According to r²SCAN, the recoil ejection of AlF from the surface of initially bare Al(110), then modified (added F: 2.2 per nm²) (kick along the outward normal to the group AlF as a whole, which has 7 Al-Al bonds to the surface and whose Al lies 1.67 Å below the highest atom, 0.90 nm² cell at 0 K) has a pre-kick average length of its Al-Al surface bonds of 2.84 angstrom, a r(Al–F) within the group, before the kick of 1.67 angstrom, a net Bader charge on the group before the kick of 0.01 e, a Bader partial charge on the recoil aluminum atom before it is kicked of 0.89 e and an avg. Bader charge (bonded Al neighbors, pre-kick) of 0.03 e.